Calculated properties

Q: What does rev-vdW-DF2 give for CH3 on Ru(10-15) with 1.2 dmpd nm⁻² preadsorbed (1.69 nm² cell, dmpd: 2,4-dimethylpentadienyl) (remark: this method missed its lab check on clean surfaces)?
A: The energy of adsorption (negative = exothermic) is -2.48 eV.